Simulation summary

| formula | space group | system | observed | theory | remark | result |
|---|---|---|---|---|---|---|
| Rh2CuTi3 | Cmmm | on the lattice of Rh2CuAl3 | - | LDA | - | density of electronic states g(E) within roughly 0.2 eV on either side of the Fermi level 0.824 states/eV per atom |
| ordered Mg₀.₅Hg₀.₅Se | P3m1, no. 156 | - | - | PBEsol | - | lowest optical phonon frequency at Γ (imaginary shown as negative) 19.48 cm-1 |
| Sn5C4Ge | Cm | - | - | HSE06 | - | density of electronic states g(E) within roughly 0.2 eV on either side of the Fermi level 0.022 states/eV per atom |
| Zn₃As₂O₈ | P-1, no. 2 | - | - | PBEsol | - | isotropic aggregate V_S 2.515 km s⁻¹; Debye characteristic temperature from elastic data 364.2 K |
| SrCaCo4Ge4 | Cmmm | - | - | OFR2 | doubtful: it includes the strain energy of another functional's geometry | E_form -0.5 eV/atom |
| trichromium silicide (Cr₃Si) | Fm-3m, no. 225 | - | Cr3Si (Pm-3n): Debye temperature 439 K (film, Bloch-Grüneisen fit with parallel resistor, resistivity fit) | PBEsol | - | Debye characteristic temperature from elastic data 549.5 K |
| FePdOTe | P4/nmm, no. 129 | uniaxial [110] strain of -1.5%, laterally clamped | - | PBEsol | - | nearest-neighbor distance averaged over all atoms 2.307 angstrom; smallest first-neighbour distance of iron 1.920 angstrom; longest Fe–neighbour distance in the first coordination sphere 1.920 angstrom |
| Pb₂SnS₃ (lead tin sulfide) | Immm, no. 71 | biaxial ε_∥ = +1.5%, (010) plane | - | r2SCAN | - | average volume per atom 27 Å³ per atom |